DFT results

amorphous InGaZnO₄ generated with a cooling rate of 270 K/ps, O atom (bonded to 1 In and 2 Ga; 2.73 Å from the defect) at an O vacancy holding one H (charge +1; as H on metal; the missing O was bonded to 1 In, 1 Ga and 1 Zn; nearest metals Ga at 1.8 Å, Zn at 1.9 Å, In at 2.2 Å, Zn at 3.2 Å and Ga at 3.2 Å)
functional: r²SCAN
remark: not checked against measurements; a learned potential made the glass; without the cell's charged background, about 0.2 eV higher per unit of positive charge; with the core hole its sign may differ
initial-state O 1s binding-energy shift (relative to its element's mean in the defect-free film): 0.09 eV
initial-state O 1s binding-energy shift (relative to the same atom without the defect): 0.13 eV